Q: What does PW6B95-D3(BJ)//ωB97X-D3(BJ) give for the protonolysis reaction Zr(CH3O)Cl3(g) + CH3OH(g) → Zr(CH3O)2Cl2(g) + HCl(g) (remark: the same calculation in ωB97M-V missed its lab check on transition metals' reaction enthalpies)?
A: The reaction enthalpy at 298 K is 9.9 kJ/mol.

Task: estimate the PBEsol on HSE06 geometries result for a pair made of a W dopant on a Hf site and a native O interstitial (W_{Hf}–O_{i}) in monoclinic HfO2 (P2_1/c, no. 14) (charge -1, spin 1/2, about C1 symmetry, nucleus: O with 1 W at 1.99 Å and 2 Hf at 2.07 to 2.14 Å, 1.99 Å from the atom with the most spin).
Answer: isotropic ¹⁷O hyperfine coupling a 2.07 MHz, axial ¹⁷O hyperfine coupling b (A∥ = a + 2b) -6.81 MHz, quadrupole coupling eQVzz/h of ¹⁷O -3.01 MHz and net spin on the atom (in its Voronoi cell) 0.052 electrons

Task: estimate the PBEsol on r2SCAN geometries result for Be diffusion via vacancies in cubic Ir (Fm-3m, no. 225) (on Ir's site, paired with a vacancy of Ir) (remark: not checked against measurements).
Answer: migration barrier (in all three dimensions) 1.90 eV, top of the highest hop in which the guest moves (above the lowest guest-vacancy pair) 0.30 eV and solute-vacancy binding energy (positive if they attract) -0.12 eV

Task: estimate the DD-PBE0 result for substitutional hydrogen on an oxygen site, H_O, in amorphous indium aluminum zinc oxide (In:Al:Zn = 3:1:2) (mean over sites) (remark: a learned potential made the glass; not checked against measurements; some of its traps are shallow in r2SCAN, and may ionise in a larger cell; at some sites another trap is over 1 eV lower).
Answer: transition level below conduction band (+1/-1) -0.24 eV and transition level below conduction band (+1/-1, after any downhill hop at each charge) -0.42 eV

Task: estimate the r2SCAN+rVV10 on rev-vdW-DF2 geometries result for an ordered monolayer of the phosphonic acid C12H27O3P (R-PO(OH)2 → RPO3* + H2, R = dodecyl) on bare Al(111) (4.15 molecules per nm², 2 per cell) (remark: not checked against measurements).
Answer: work function of the uncoated surface 4.15 eV

Q: What does RPBE//r2SCAN+rVV10 give for the reaction Cu(PEt3)* + Cl* → Cu vacancy + CuCl(PEt3)(g) at a top Cu atom (originally bonded to 3 Cl) on (110) CuCl (1.60 nm² cell) (remark: not checked against measurements; the whole slab distorted, so it may not be the real surface)?
A: The desorption energy of the etch product is -0.10 eV.

Q: What does RPBE ΔSCF on r2SCAN+rVV10 geometries give for an N atom (in NO2; bonded to 2 O) of reacted HNO3 (split into NO2 (on Cu) and OH (on Cu)) on bare Cu(111) (coverage 1.14 per nm²) (remark: other products may be lower)?
A: The core-level N 1s binding energy (from the Fermi level, calibrated to one measured line) is 400.50 eV.

Q: What does G0W0@ωB97X-D3(BJ)//ωB97X-D3(BJ) give for gaseous HfF3Cl (name: chlorotrifluorohafnium) (remark: not checked against measurements)?
A: The binding energy of occupied level 7 (counted from the highest, with levels of like energy grouped) is 36.5 eV.

Q: What does ωB97X-D3(BJ) give for the gas-phase protolysis Ti(N(CH3)2)2Cl2 + HCOOH → Ti(N(CH3)2)2(HCOO)Cl + HCl?
A: The activation entropy at 298 K and 1 bar (from separated reactants, singlet path) is -180.1 J/(mol K) and the zero-point contribution to the activation enthalpy (from separated reactants, singlet path) is -8.1 kJ/mol.

Q: What does r2SCAN ΔSCF on r2SCAN+rVV10 geometries give for a surface Zn atom (bonded to O and 2 F, and to O of the adsorbate; 0.3 Å below the adsorbate-free surface's top heavy atom) beside intact adsorbed hexafluoroacetylacetone (enol) on fluorinated wurtzite ZnO(10-10), with 11.9 F per nm² (coverage 0.75 per nm²) (remark: its lab check passed, but had no case like this; the surface is metastable, as it has a lower form; its calibration, in a metal, may not carry over; at best metastable, as a reacted form is lower; a bond of the surface opens)?
A: The core-level Zn 2p3/2 binding energy (from the vacuum level of the adsorbate-free surface, calibrated to one measured line) is 1028.58 eV.

Task: estimate the HSE06 on r2SCAN geometries result for an In atom (bonded to 6 O; 3.86 Å from the defect) at interstitial H (charge -1; as H on metal; nearest metals In at 1.8 Å, Zn at 1.9 Å, In at 2.8 Å, Zn at 2.9 Å and In at 2.9 Å) in a-InZnO (In:Zn = 5:1) (remark: such values missed their lab check, which had only other elements; a learned potential made the glass; usually not the lowest form at this charge).
Answer: quadrupole coupling C_Q of ¹¹⁵In -241 MHz

Task: estimate the DFT (r2SCAN) result for a pair made of an O-site vacancy and interstitial H (V_{O}–H_{i}) in HfZrO4 (Pc, no. 7) (on the O site with 1 Hf + 2 Zr neighbours at a mean 2.11 Å, net spin 0 μB at charge +1 and 1 μB at charge 0) (remark: one charge is never the lowest (negative U); the host also self-traps holes; such barriers missed their lab check, and real ones can be far lower).
Answer: classical capture barrier from the configuration-coordinate curves (hole capture at charge 0) 2.40 eV

Task: estimate the DFT (r2SCAN) result for antipolar orthorhombic (Pbca) HfO2 with Y on 12.5% of the cation sites and compensating vacancies on 3.12% of the O sites (clamped to the polar phase's (001) plane at -2% biaxial strain, in its own lowest orientation, one quasi-random Hf28Y4O62 cell) (remark: not checked against measurements).
Answer: shortest edge of the pseudocubic cell 4.967 Å, middle edge of the pseudocubic cell 5.156 Å and longest edge of the pseudocubic cell 5.280 Å

Task: estimate the PBEsol on HSE06 geometries result for a pair made of a La dopant on a Hf site and an O-site vacancy (LaHf–VO) in tetragonal HfSiO4 (I4_1/amd, no. 141) (charge 0, spin 1/2, about Cs symmetry, nucleus: O with 1 Si at 1.64 Å and 2 Hf at 2.11 to 2.32 Å, 3.29 Å from the atom with the most spin, mean of 2 alike) (remark: this charge is never the stable one).
Answer: isotropic ¹⁷O hyperfine coupling a -4.26 MHz, axial ¹⁷O hyperfine coupling b (A∥ = a + 2b) -1.90 MHz and net spin on the atom (in its Voronoi cell) 0.023 electrons

Task: estimate the rev-vdW-DF2 result for the reaction Al(CH3)2(Cp)* → Al(CH3)2* + (Cp)* on Al/Cu-terminated θ-CuAl2(101) (remark: this method puts whole depositions too far uphill).
Answer: reaction energy (each species adsorbed separately) -0.06 eV

Task: estimate the DD-PBE0 on r2SCAN geometries result for an additional Fe atom in F-doped silica glass (SiOF) with 7% F (charge +1, mean over cells) (remark: not checked against measurements; the glass is a bond-switching model).
Answer: barrier to migrate 10 Å from its lowest site 0.50 eV

Q: What does DFT (r2SCAN) give for the 13 O atoms (those within 4 Å of the defect) at an O vacancy (charge +2; the missing O was bonded to 3 Ga; nearest metals Ga at 2.0 Å, Ga at 2.0 Å, Ga at 2.3 Å, Ga at 2.8 Å and Ga at 3.0 Å) in amorphous In-Ga oxide (In:Ga = 1:5) (remark: not checked against measurements; a learned potential made the glass; without the cell's charged background, about 0.2 eV higher per unit of positive charge)?
A: The mean initial-state O 1s binding-energy shift (relative to the same atoms without the defect) is 0.49 eV.

Task: estimate the rev-vdW-DF2//r2SCAN+rVV10 result for the removal of one surface atom as GeCl2(g) on originally adsorbate-free Ge(100) with buckled dimer rows in p(2×2) order, with 6.3 HCl nm⁻² added by adsorption (1.28 nm² cell) (remark: not checked against measurements; a rebuilt layer, which a real surface needn't reach; an upper bound).
Answer: removal energy (at the easiest site found, with any ligands taken from the surface) 1.30 eV

Task: estimate the optB88-vdW on rev-vdW-DF2 geometries result for an ordered monolayer of the amine C12H27N (R-NH2 → RNH2*, R = dodecyl) on bare Re(0001) substrate (remark: not checked against measurements; a small difference, which magnifies errors).
Answer: reaction energy per added molecule (on going from 3.81 to 4.36 per nm², negative if favourable) -1.6 eV and reaction energy per added molecule (on going from 4.36 to 5.08 per nm², negative if favourable) -1.6 eV

Q: What does rev-vdW-DF2 give for the elementary step SiH2Cl2* → SiHCl2* + H* on the Ir-precovered (19.1 per nm²) Si-terminated IrSi(011) surface, axes b < a < c (1.57 nm² cell) (remark: this method missed its lab check on clean surfaces' barriers; the saddle is mainly another motion than the bond's breaking; the clean surface's value is doubtful)?
A: The energy of the transition state less that on the clean surface, both relative to the gas is -0.24 eV.

Q: What does r2SCAN-D4/SMD//B3LYP-D4 give for hydrolysis of the Ge–Si bond in the SiGe cluster model GeH2(SiH3)-SiH3 by H2O in aqueous solution (no further explicit waters, etchant at 1 mol/L, direct path with no adduct) (remark: this method missed its lab check; the change with temperature is unreliable; ωB97M-V's barriers for Ge and SiGe are far above those from measured etch rates)?
A: The log10 of the Eyring rate per bond in s⁻¹ (80 °C, in pure water) is -18.9 and the log10 of the Eyring rate per bond in s⁻¹ (160 °C, in pure water) is -13.8.

Q: What does DFT (PBEsol) give for randomly placed Zr atoms on Al sites in NiAl (Pm-3m) (11.8 per 100 lattice sites, or 24% of the Al sites)?
A: The shortest distance from Zr to the nearest Zr is 2.90 Å, the shortest distance from Zr to the nearest Al is 2.76 Å, the shortest distance from Zr to the nearest Ni is 2.38 Å, the shortest distance from Al to the nearest Al is 2.71 Å, the shortest distance from Al to the nearest Ni is 2.25 Å and the shortest distance from Ni to the nearest Ni is 2.43 Å.

Q: What does r2SCAN+rVV10 give for a short-circuited metal/ferroelectric/metal stack of wurtzite Al0.67Sc0.33N (0001) on Pt(111), topped by W(110) (8 cation planes thick, ordered alloy with zigzag chains of the rarer cation, fcc Pt and bcc W strained to fit the film, abrupt single-domain model, polarized toward the top interface, planes counted from the interface that the polarization points away from) (remark: not checked against measurements; an electrode reconstructed)?
A: The mean cation Bader charge in cation plane 1 is 2.22 e, the mean cation Bader charge in cation plane 2 is 2.22 e, the mean cation Bader charge in cation plane 3 is 2.22 e, the mean cation Bader charge in cation plane 4 is 2.22 e, the mean cation Bader charge in cation plane 5 is 2.23 e and the mean cation Bader charge in cation plane 6 is 2.22 e.

Q: What does RPBE on r2SCAN+rVV10 geometries give for Cr on free-standing pristine 1L 1H-WSe2 under +4% biaxial strain (tensile) (remark: the same calculation in r2SCAN+rVV10 missed its lab check)?
A: The binding energy (at its deepest site, against the free atom, positive if bound) is 0.80 eV.

Task: estimate the LAK on r2SCAN geometries result for an O atom (bonded to 4 Zn; 2.97 Å from the defect) at interstitial H (charge -1; as a hydroxyl; nearest metals Zn at 2.4 Å, Ga at 2.4 Å, Zn at 2.5 Å, Zn at 2.7 Å and Zn at 2.7 Å) in a-GaZnO (Ga:Zn = 1:5) (remark: such values missed their lab check; a learned potential made the glass; metals trap two of the electrons, and in HSE06 such forms are almost never as stable as charge +1; includes a lasting rearrangement of the glass).
Answer: quadrupole coupling C_Q of ¹⁷O 2.98 MHz

Q: What does LAK on r2SCAN geometries give for a Ga atom (bonded to 4 O; 3.84 Å from the defect) at an O vacancy (charge 0; the missing O was bonded to 2 Ga and 1 Zn; nearest metals Zn at 1.3 Å, Ga at 1.5 Å, Ga at 2.9 Å, Ga at 3.2 Å and Ga at 3.3 Å) in In-Ga-Zn oxide (amorphous, 1:4:1 metal atomic ratio) (remark: such values missed their lab check; a learned potential made the glass; the sign means little, as η is near 1)?
A: The quadrupole coupling C_Q of ⁷¹Ga is 12.1 MHz.

Q: What does DFT (PBEsol) give for GdScO3 perovskite ((110) film at 0% biaxial strain, space group P-1, pseudocubic axes a ≤ b) (remark: the same calculation in PBEsol on the r2SCAN+rVV10 structure missed its lab check)?
A: The optical permittivity along a is 4.93, the optical permittivity along b is 4.66 and the optical permittivity along c is 4.94.

Task: estimate the rev-vdW-DF2 result for breakdown of COH already adsorbed on Al/Ru-terminated RuAl(110) into OH* and adsorbed C (remark: not checked against measurements).
Answer: reaction energy (each species adsorbed separately) -0.46 eV

Q: What does DFT (r2SCAN) give for cubic AuAl2 (Fm-3m, no. 225) (fluorite-type structure, in shear on (111) along [11-2], other stresses relaxed)?
A: The strain energy (at 1.4% shear strain) is 0.4 meV/atom, the strain energy (at 3.5% shear strain) is 2.5 meV/atom, the strain energy (at 7% shear strain) is 10.7 meV/atom, the strain energy (at 10.5% shear strain) is 25.3 meV/atom, the strain energy (at 14% shear strain) is 46.7 meV/atom and the strain energy (at 17.5% shear strain) is 75.3 meV/atom.

Q: What does rev-vdW-DF2//r2SCAN+rVV10 give for aniline adsorbed on bare Si(111), with adatoms and rest atoms (2×2) (coverage 0.65 per nm², intact) (remark: the same calculation in r2SCAN+rVV10 missed its lab check)?
A: The adsorption energy (negative if bound) is -1.10 eV.

Task: estimate the HSE06 on r2SCAN geometries result for an O atom (bonded to 3 In and 1 Zn; 3.18 Å from the defect) at an O vacancy (charge 0; the missing O was bonded to 2 In and 2 Zn; nearest metals Zn at 1.4 Å, Zn at 1.5 Å, In at 2.4 Å, In at 2.6 Å and Zn at 3.6 Å) in In-Ga-Zn oxide (amorphous, 3:1:1 metal atomic ratio) (remark: such values missed their lab check; a learned potential made the glass).
Answer: quadrupole coupling C_Q of ¹⁷O -2.31 MHz

Task: estimate the r2SCAN on r2SCAN+rVV10 geometries result for an N atom (in a molecule with no bond to the surface; bonded to 2 C and Sn; accepting an H bond from N; one of 4 alike) of intact adsorbed Sn(NMe2)4 on β-Si3N4(0001) with 6.0 NH2 and 6.0 NH per nm² (coverage 0.67 per nm²).
Answer: Bader charge of N (ground state) -1.30 e, Bader charge of N (with the core hole, counting its charge) -1.19 e, adsorbate's gain of Bader electrons with the core hole (which overstates the charge transfer) 0.07 and range of the initial-state N 1s shifts over the like atoms (highest less lowest) 0.14 eV